| formula | symmetry | case | measured | theory | remark | result |
|---|---|---|---|---|---|---|
| ScB4N5 | I-4 | - | - | MVS | - | hole effective mass mh* harmonically averaged over directions 1.527 m_e |
| C6H12N2PdS4 | P-1, No. 2 | -3% equibiaxial strain in (100), other strain components zero | - | rVV10 | - | hole effective mass mh* harmonically averaged over directions 2.147 m_e; strain energy per atom 2.909 meV atom⁻¹; mean in-plane normal stress in the tension-positive convention -1.595 GPa |
| strontium tungstate (SrWO4) | P2/c, No. 13 | - | - | mBEEF | - | hole effective mass mh* harmonically averaged over directions 1.971 m_e |
| SbRhF6 | R-3, No. 148 | - | - | DFT (LDA) | - | hole effective mass mh* harmonically averaged over directions 4.151 m_e |
| InSnO3 | P-31m | - | - | AM05 | - | hole effective mass mh* harmonically averaged over directions 0.811 m_e |
| BaSr3O4 | Pm-3m | - | - | AM05+U | - | hole effective mass mh* harmonically averaged over directions 0.857 m_e |
| BaSeCl | C2/m, No. 12 | - | - | DFT-PBEsol | doubtful | hole effective mass mh* harmonically averaged over directions 1.339 m_e |
| Al2Y2Sc3N7 | R3m, No. 160 | - | - | r2SCAN+D3(BJ)-ATM | - | hole effective mass mh* harmonically averaged over directions 0.452 m_e |
| C8H8OSe2 | P-1 | - | - | rVV10 | - | hole effective mass mh* harmonically averaged over directions 2.274 m_e |
| AgCN | R3m | -1% biaxial strain in the (11-20) plane | - | rev-vdW-DF2 | - | hole effective mass mh* harmonically averaged over directions 1.463 m_e; strain energy per atom 2.645 meV atom⁻¹; mean in-plane normal stress in the tension-positive convention -2.267 GPa |
| WSeTe | - | sheet | - | DFT-PBEsol | - | hole effective mass mh* harmonically averaged over directions 0.539 m_e; mean in-plane stiffness (2D Young's modulus) 110.7 N/m |
| 15R-zinc sulphide | R3m, No. 160 | under uniaxial strain of +1.5% in the [0001] direction | unstrained ZnS (phase not stated): hole mass = 0.57 m_e (average weighted mass) | DFT (r2SCAN) | - | hole effective mass mh* harmonically averaged over directions 0.477 m_e; strain energy per atom 1.656 meV atom⁻¹; axial stress under uniaxial loading (tensile positive) 1.951 GPa |
| MgUSr2O6 | Fm-3m, No. 225 | - | - | TASK | doubtful | hole effective mass mh* harmonically averaged over directions 4.587 m_e |
| C7H7ClN2O | P-1, No. 2 | - | - | r2SCAN+D3(BJ) | doubtful | hole effective mass mh* harmonically averaged over directions 4.714 m_e |
| Ga2STe2 | Imm2, No. 44 | - | - | optB88-vdW | - | hole effective mass mh* harmonically averaged over directions 0.437 m_e |
| TaAuBr6 | R-3, No. 148 | - | - | DFT (r2SCAN) | doubtful | hole effective mass mh* harmonically averaged over directions 0.671 m_e |
| zinc blende beryllium selenide | F-43m, No. 216 | -2% isotropic strain within the (111) plane | - | WC | - | hole effective mass mh* harmonically averaged over directions 0.349 m_e; strain energy per atom 8.413 meV atom⁻¹; mean in-plane normal stress in the tension-positive convention -4.104 GPa |
| Na2InGaSe4 | Amm2 | - | - | WC | doubtful | hole effective mass mh* harmonically averaged over directions 1.306 m_e |
| In2O3 | Cmc21 | +3% biaxial strain in the (001) plane, other dimensions held | - | DFT-PBEsol | doubtful | hole effective mass mh* harmonically averaged over directions 2.737 m_e |
| MoW2Se4Te2 | P3m1, No. 156 | +1.5% equibiaxial strain in (0001), other strain components zero | - | TASK | - | hole effective mass mh* harmonically averaged over directions 1.115 m_e |
| NbS2H | R3m, No. 160 | - | - | rVV10 | - | hole effective mass mh* harmonically averaged over directions 1.072 m_e; modulus of rigidity (Hill average) 33.85 GPa; Young's modulus (Voigt–Reuss–Hill average) 85.10 GPa; elastic stiffness constant C11 215.2 GPa; elastic stiffness constant C12 69.90 GPa |
| lead pyrotantalate (Pb2Ta2O7) | C2/m, No. 12 | - | - | DFT-PBEsol | - | hole effective mass mh* harmonically averaged over directions 0.739 m_e |
| C46H26Br6N8O12 | P-1 | at 2 GPa | - | rVV10 | doubtful | hole effective mass mh* harmonically averaged over directions 3.491 m_e |
| hafnon (hafnium silicate) | - | under uniaxial strain of +0.5% in the [001] direction | - | AM05 | - | hole effective mass mh* harmonically averaged over directions 2.322 m_e; strain energy per atom 0.297 meV atom⁻¹; axial stress under uniaxial loading (tensile positive) 1.951 GPa |
| CClN | R3m, No. 160 | - | - | rVV10 | - | hole effective mass mh* harmonically averaged over directions 1.728 m_e; modulus of rigidity (Hill average) 5.80 GPa; Young's modulus (Voigt–Reuss–Hill average) 15.05 GPa; elastic stiffness constant C11 15.93 GPa; elastic stiffness constant C12 6.83 GPa |
| C10H8N6 | P21, No. 4 | P = 1.5 GPa | - | rVV10 | doubtful | hole effective mass mh* harmonically averaged over directions 5.059 m_e |
| HgCs2Se2 | C2/m, No. 12 | - | - | AM05 | - | hole effective mass mh* harmonically averaged over directions 0.818 m_e |
| AlGa6P6Sb | R3m, No. 160 | - | - | GAM | doubtful: the gap is so narrow that the bands may be inverted | hole effective mass mh* harmonically averaged over directions 0.232 m_e |
| HgRbCsTe | P4222, No. 93 | - | - | DFT-PBEsol | - | hole effective mass mh* harmonically averaged over directions 0.694 m_e; ΔE vs. F-43m order -4.030 meV atom⁻¹ |
| Ga2SeSTe | Cc, No. 9 | +1.5% shear deformation between [010] and [001] | - | DFT (r2SCAN) | doubtful | hole effective mass mh* harmonically averaged over directions 0.570 m_e |
| C10H6Te2 | P-1, No. 2 | - | - | r2SCAN+D3(BJ) | doubtful: the cell isn't fully relaxed | hole effective mass mh* harmonically averaged over directions 1.792 m_e |
| Zn2SnCdO4 | Pmm2, No. 25 | - | - | DFT (r2SCAN) | doubtful | hole effective mass mh* harmonically averaged over directions 4.798 m_e |